Calculated properties

hydroxylated α-cristobalite SiO2(101) (single silanols, 4.9 OH/nm²), Cl atom (in Cl3HW; bonded to W; Cl-W 2.32 Å; one of 2 alike) of the adsorbed product of the step O-WCl4* + AlHMe2 → O-WHCl3* + AlMe2Cl (earlier: WCl5 binds at O-H and loses Cl as HCl), θ = 0.61 nm⁻² by r2SCAN on r2SCAN+rVV10 geometries (remark: the product may have lower forms) => Cl Bader charge (ground state) -0.51 e, Bader charge of Cl with the core hole (hole charge included) 0.09 e, change in adsorbate Bader electron population from the ground state to the core-hole state (overestimates electron transfer) 0.15, difference between the highest and lowest initial-state Cl 2p3/2 shifts of like atoms 0.25 eV
bare Co(0001) surface, ordered monolayer of the carboxylic acid C7H5F9O2 (R-COOH → RCOO* + ½ H2, R = 1H,1H,2H,2H-perfluorohexyl), Γ = 3.81 molecules nm⁻², 2/cell by BEEF-vdW on rev-vdW-DF2 geometries (remark: not checked against measurements; uncertain by about 0.2 μB) => adsorption-induced change in the spin magnetic moment of the ferromagnetic slab -0.1 μB per molecule
reaction Ni(CH2CHCH2)2(g) → Ni(s) + 2 C2H2(g) + 2 CH3(g) by rev-vdW-DF2 (remark: this method missed its lab check, putting depositions too far uphill) => electronic energy of reaction 6.62 eV, Gibbs free energy of reaction at 200 °C and 1 bar partial pressure of each gas 3.91 eV, Gibbs free energy of reaction at 300 °C and 1 bar partial pressure of each gas 3.42 eV, Gibbs free energy of reaction at 400 °C and 1 bar partial pressure of each gas 2.93 eV
amorphous La2Hf2O7, reaction Hf-O + H2 → Hf-H + H-O of one molecule with one Hf-O bond, at one 2.15 Å bond picked for a low transition state and for a low product, with the attacked Hf bonded to 6 O, and the leaving O to 2 Hf and 2 La at angles of 90°, 123° and 126° to the bond by transition-state theory on r2SCAN+rVV10 (remark: not checked against measurements; a learned potential made the glass; other bonds change too; the search is unsure in glasses with a metal; no tunnelling or back reaction) => log10 of the rate constant in s⁻¹ from the pre-reaction complex at 400 °C 12.4, log10 of the rate constant in s⁻¹ from the pre-reaction complex at 900 °C 12.6
TiAl3 (space group I4/mmm), cleavage on the (101) plane, D022 structure, cut between atomic planes 0.87 Å apart, with Al outermost on both sides by r2SCAN+rVV10 on r2SCAN geometries (remark: not checked against measurements; r2SCAN probably overstates the clean faces' magnetism) => relaxed cleavage energy (sum over both faces, 1×1 cell) 4.34 J m-2, unrelaxed cleavage energy (total for both faces) 4.52 J m-2, ideal cleavage strength (rigid separation, estimated at the opening where the r2SCAN stress peaks) 25.7 GPa
Si (space group Fd-3m), V substituting for Si at an undissociated 60° dislocation, Burgers vector 1/2⟨110⟩, line along ⟨110⟩, glide plane (111), core structure: glide set, with a 5/7 ring and its core atoms paired along the line, one defect per 15.4 Å of line by dielectric-dependent r2SCAN hybrid on r2SCAN geometries (remark: the same calculation in r2SCAN missed its lab check) => defect–dislocation binding energy at midgap EF, q = 0 at the core and q = -1 in the bulk, positive for attraction 1.14 eV
splitting of surface-bound SiH3Cl into adsorbed SiH2Cl and one hydrogen adatom on the silicon-terminated (10-12) face of TaSi2 precovered with 7.9 bromine atoms per square nanometer, surface cell area 1.53 nm² by harmonic transition-state theory on rev-vdW-DF2 (remark: this method missed its lab check on clean surfaces' barriers; the surface itself rearranges; the layer rearranges into a higher form than its reference, and a lower one may exist; an adsorbed state may be short-lived; the layer has a lower arrangement that the search missed; may include a further rebuilding of the surface) => common logarithm of the rate constant of the back reaction in s⁻¹ per site, at 300 °C and unit coverages 5.1
Ru(0001), with a quarter layer of O in hcp hollows (2×2), recoil ejection of Ru from the surface, out-of-plane outward kick to Ru, surface bonds 9 Ru-Ru, 1.23 Å below the highest atom, 1.01 nm² cell, T 0 K by r2SCAN molecular dynamics (remark: this method missed its lab check on differences between elements' cohesive energies; from the kinematics of one elastic head-on hit from behind, so not a sputtering threshold) => lowest helium ion kinetic energy that can impart the threshold recoil 52.5 eV, lowest neon ion kinetic energy that can impart the threshold recoil 13.9 eV, lowest argon ion kinetic energy that can impart the threshold recoil 9.48 eV, lowest krypton ion kinetic energy that can impart the threshold recoil 7.77 eV, lowest xenon ion kinetic energy that can impart the threshold recoil 7.83 eV, lowest primary electron energy able to impart the threshold recoil 279 keV
2H-MoTe2 (P63/mmc) with O on 2.08% of the Te sites (5.4×10²⁰ cm⁻³), bulk layered crystal, periodic array of neutral dopants, at the undoped r2SCAN+rVV10 lattice, no spin-orbit coupling by TASK on r2SCAN+rVV10 geometries (remark: the same calculation in HSE06 missed its lab check; other states lie between the host-like edges) => calculated change in Eg with doping (host-like valence edge to host-like conduction edge) -0.019 eV
pristine TiN(100), surface N atom (bonded to 5 Ti, and to Zr of the adsorbate; 0.1 Å above the adsorbate-free surface's top heavy atom) beside the adsorbed product of the step Zr(NMe2)4 → Zr(NMe2)3* + NMe2*, θ = 0.86 nm⁻² by r2SCAN on r2SCAN+rVV10 geometries (remark: the program warned about the relaxation's electronic state; the product may have lower forms) => N Bader charge (ground state) -1.92 e, Bader charge of N with the core hole (hole charge included) -1.59 e
reaction TaCp(CO)2* → Ta(CO)2* + (Cp)* on N-terminated ε-TaN(10-11) by optB88-vdW//rev-vdW-DF2 (remark: this method puts whole depositions too far uphill; a pose with a barely broken bond is lower) => reaction energy with each species adsorbed separately 0.10 eV
gaseous ZnH(NH2), name: amidohydridozinc by binary-encounter-Bethe (BEB) theory on Hartree-Fock orbitals with an ωB97M-V threshold (remark: this method missed its lab check) => peak electron-impact total ionization cross section (TICS) 6.03 Å²